DFT results

[HSE06 hybrid DFT] Ca3Cu12RhSn16O48 (space group P1) (remark: the magnetic order is undecided): largest atomic magnetic moment = 2.11 μ_B, magnetization = 0.12 T, ferromagnetic stabilization energy relative to the lowest competing magnetic order = -2 meV per magnetic atom
[r2SCAN+rVV10] Zn3Se2S (space group Cc), (101) slab: γ_surf = 0.60 J/m2
[HSE06 hybrid DFT] geikielite (MgTiO3) (space group R-3): calculated band gap Eg = 5.32 eV; vs measured: band gap = 3.7 eV (geikielite)
[r2SCAN meta-GGA] Mg-In compound Mg2In5 (space group C2/c), (31-2) slab: γ_surf = 0.37 J/m2
[HSE06 hybrid DFT] Bi7AlGe8Te20 (space group P3m1): calculated band gap Eg = 1.03 eV
[r2SCAN+rVV10] BaSrI4 (space group Imma): net magnetization = 0.00 Bohr magnetons per atom
[r2SCAN meta-GGA] GdSbO4 (space group C2/c): bulk modulus = 154 GPa
[r2SCAN meta-GGA] MgIn2O4 (space group Imma), neutral O vacancy: ΔM_tot per vacancy = 0.00 μ_B
[r2SCAN meta-GGA] Ba8Ta7ReO16N8 (space group P4mm), (211) surface: γ_surf = 1.20 J/m2
[r2SCAN+rVV10] manganese zirconium iodide (MnZrI6) (space group P-31c), (2-1-12) slab: γ_surf = 0.22 J/m2
[r2SCANh] HfSn7O8(SO4)8 (space group P-1): calculated band gap in the presence of spin-orbit coupling = 4.77 eV, density ρ = 4.27 g cm⁻³, decomposition energy ΔEd (compound minus competing phases) = 34 meV atom⁻¹
[r2SCAN meta-GGA] dysprosium osmium boride (DyOsB2) (space group Pnma): density ρ = 12.56 g cm⁻³, decomposition energy ΔEd (compound minus competing phases) = -6 meV atom⁻¹, total DOS at the Fermi energy = 0.37 per eV per atom
[an optimally tuned hybrid (PBE-based)] strontium calcium hafnium oxide (SrCaHf2O6) (space group Imm2): short-range HFX fraction αSR (tuned) = 26.3 %, WF spread Ω for the orbital used to tune the hybrid = 1.21 Å²
[DFT (PBEsol)] titanium silicide (Ti5Si3) (space group I4/mcm), neutral Ti-site vacancy: ΔM_tot per vacancy = 0.00 μ_B
[DFT (PBEsol)] zirconium aluminum carbide (Zr2Al3C4) (space group P63/mmc), dilute B solute: C-site substitutional solution enthalpy of B = 0.23 eV, solution energy of B on the C site at saturation = 0.96 eV, volume change per B atom substituting for C = 3.5 Å^3
[r2SCAN+rVV10] Sb8S3 (space group R-3m), (01-15) slab: work function Φ = 4.46 eV
[G0W0@r2SCAN] SrSiO3 (space group P212121): calculated fundamental band gap from G₀W₀ = 7.87 eV
[r2SCAN meta-GGA] zirconium tin oxide (ZrSn2O6) (space group P-31m): net magnetization = 0.00 Bohr magnetons per atom
[r2SCAN meta-GGA] nickel ruthenium germanide (Ni3RuGe4) (space group Pm), (101) slab, spin-unpolarized: γ_surf = 1.63 J/m2
[r2SCAN meta-GGA] barium cobalt oxide (BaCoO2) (space group Cmcm) (remark: the magnetic order is undecided): largest atomic magnetic moment = 0.89 μ_B, magnetization = 0.00 T, ferromagnetic stabilization energy relative to the lowest competing magnetic order = -1 meV per magnetic atom
[the study of adsorption in BEEF-vdW (on RPBE's structures)] tantalum vanadium germanide (Ta2V3Ge) (space group P63/mmc), (10-10) slab: BEEF-vdW ensemble standard deviation of the CO adsorption energy = 0.26 eV
[r2SCAN meta-GGA] Sc5As2S (space group Pnma): density ρ = 4.46 g cm⁻³, decomposition energy ΔEd (compound minus competing phases) = 8 meV atom⁻¹, atomization energy per atom = 4.96 eV/atom, total DOS at the Fermi energy = 0.62 per eV per atom
[r2SCAN meta-GGA] hafnium chromium carbide (Hf2Cr2C3) (space group C2/m): calculated band gap Eg = 0.00 eV
[r2SCAN meta-GGA] LaInTeO6 (space group P-31c): G-modulus = 54 GPa, E-modulus = 142 GPa